Computed values

PbBi₂HfO₆ [R3]
functional: v2-sregTM
hole mass (harmonic mean over directions): 0.989 m_e
median energy of the optical transitions: 5.830 eV

Al₃B₂P₅ [I4̄m2], in the Al₃B₂As₅ lattice
functional: TASK
hole mass (harmonic mean over directions): 0.387 m_e

HfSn4Se10 [P-3m1], +1.5% biaxial strain in the (0001) plane, other dimensions held
functional: rev-vdW-DF2
hole mass (harmonic mean over directions): 0.564 m_e
energy relative to the unstrained cell: 4.444 meV/atom
mean in-plane stress, positive in tension: 1.806 GPa

Ba₂CaMgCd₂Sb₂As₂ [Cm]
functional: DFT (LDA)
hole mass (harmonic mean over directions): 0.152 m_e